1. BN$_{4}$SbSi (space group R3): PBEsol formation energy -0.40 eV/atom
2. ordered Hg$_{0.4}$Mg$_{0.6}$S$_{0.8}$Se$_{0.2}$ (space group I$\bar{4}$m2): PBEsol formation energy -0.87 eV/atom